compound	symmetry	theory	result
rhombohedral Sc2PTe	No. 160	r2SCAN meta-GGA	plasma frequency 3.00 eV; rms Fermi velocity 3.75 ×10⁵ m/s; resistivity times mean free path 21.3 ×10⁻¹⁶ Ω m²; lowest plasma frequency 1.40 eV; highest plasma frequency 3.54 eV; resistivity times mean free path along best axis 15.7 ×10⁻¹⁶ Ω m²
monoclinic CaLa2CoO6	No. 14	r2SCAN+U	electron mass (along b) 11 m_e; electron mass (along a) 12 m_e; electron mass (normal to the ab plane) 20 m_e
rhombohedral K6PdF12	No. 148	r2SCAN meta-GGA	magnetisation 0.065 T; spin polarisation at Fermi level -100 %
monoclinic CoSc6Te5	No. 12	r2SCAN+rVV10	states at the Fermi level per eV per atom of its element (Co 3d) 0.040; states at the Fermi level per eV per atom of its element (Sc 3d) 0.29; states at the Fermi level per eV per atom of its element (Te 5s) 0.002; states at the Fermi level per eV per atom of its element (Te 5p) 0.031
GeSi3	P-4m2	r2SCAN meta-GGA	electrons per atom (filled shells, Ge 4s) 1.3; band centre from the valence band top (filled shells, Ge 4s) -9.38 eV; electrons per atom (filled shells, Ge 4p) 2.8; band centre from the valence band top (filled shells, Ge 4p) -3.62 eV; electrons per atom (filled shells, Si 3p) 2.8; band centre from the valence band top (filled shells, Si 3p) -3.76 eV
tetragonal Co2NiGa3	No. 123	r2SCAN meta-GGA	bulk modulus 178 GPa
Zr2PdZn	I4/mmm	r2SCAN meta-GGA	plasma frequency 5.89 eV; rms Fermi velocity 4.85 ×10⁵ m/s; resistivity times mean free path 7.45 ×10⁻¹⁶ Ω m²; lowest plasma frequency 5.54 eV; highest plasma frequency 6.06 eV; resistivity times mean free path along best axis 6.77 ×10⁻¹⁶ Ω m²
rhombohedral CaLa2Rh9	No. 166	r2SCAN meta-GGA	energy of formation -0.45 eV per atom
orthorhombic CsWSbO6	No. 46	HSE06 hybrid DFT	calculated band gap 4.37 eV
Ni2CuZn6	P-3m1	r2SCAN meta-GGA	nearest neighbours (Cu–Zn) 2.43 Å; nearest neighbours (Ni–Zn) 2.46 Å
UCu2As2	P-3m1	r2SCAN meta-GGA	quadrupole coupling size (As) 8.78 MHz; highest NQR line (As) 4.39 MHz
monoclinic Y2Ru2Si2C	No. 12	r2SCAN meta-GGA	unscreened plasma energy of free electrons 2.83 eV; least unscreened plasma energy over polarisations 2.51 eV; lowest plasmon 17.39 eV; sunlight absorbed by an opaque piece 51 %; daylight through a 10 nm film 28 %; width of hyperbolic range 0.00 eV
hexagonal MnTi3O8	No. 186	r2SCAN+U	energy above hull 101 meV/atom; density 4.11 g/cm³
tetragonal Hf2MoIr	No. 123	r2SCAN meta-GGA	mean Bader basin volume (Hf) 13.3 Å³; mean Bader basin volume (Mo) 19.6 Å³; mean Bader basin volume (Ir) 23.9 Å³
monoclinic Ca5P8	No. 12	r2SCAN shifted to the HSE06 gap	refractive index at 589 nm (perpendicular to the ab plane) 3.21; refractive index at 589 nm (along b) 3.41; refractive index at 589 nm (along a) 3.41
SrLa2Zn9	R-3m	r2SCAN meta-GGA	volume 19.7 Å³ per atom